{"compound": "Ca4GeTe3Se2", "space_group": "P1", "method": "GGA-PBEsol", "formation energy [eV per atom]": -1.42}
{"compound": "Bi1 La7 N2 Sb2", "space_group": "I4/mmm, tetragonal", "system": "F(N), doped with 25% fluorine", "method": "r²SCAN", "cell length a [Å]": 5.010, "lattice constant c [Å]": 27.08, "average bond length at the dopant site (6 nearest neighbors) [Å]": 2.643, "per-atom volume change ΔV/V0 [%]": -0.475}
{"compound": "Ca1 Cl6 Sb1 Tl1", "space_group": "P312, trigonal", "system": "neutral V(Cl), 27 atoms per supercell", "method": "DD-RSH-CAM", "calculated max. energy gap near EF [eV]": 3.131, "calculated energy of the lowest unoccupied state relative to the highest occupied state [eV]": 3.131, "net spin magnetic moment per cell [μB]": 1, "max. atomic spin moment ms [μB]": 0.602}
{"compound": "Cd1 Hg1 Mg1 S3", "system": "(010)-oriented film, t_film ≈ 8 Å, surface ∥ parent {100}_tet, Te replacing the outermost S", "method": "r²SCAN", "ionization energy [eV]": 4.93}
{"compound": "Hf2 Sc2 Zr1", "space_group": "R-3m, rhombohedral", "system": "neutral Zr(Sc), 35 atoms per supercell", "method": "HSE", "electronic DOS in a window of about ±0.4 eV centered on the Fermi energy [states/eV per atom]": 1.096}
{"compound": "Co1 Mn1", "space_group": "P-3m1, trigonal", "method": "GGA-PBEsol", "formation energy [eV per atom]": 0.00}
{"compound": "rock-salt cadmium oxide", "system": "(001) facet, 16.5 Å thick film", "method": "r²SCAN", "conduction band minimum below the vacuum level [eV]": 4.84}
{"compound": "C3 Nb3 Ti1", "space_group": "R3m, rhombohedral", "system": "(11-20) facet, 4.6 Å thick film", "method": "GGA-PBEsol", "electronic DOS in a window of about ±0.2 eV centered on the Fermi energy [states/eV per atom]": 0.755}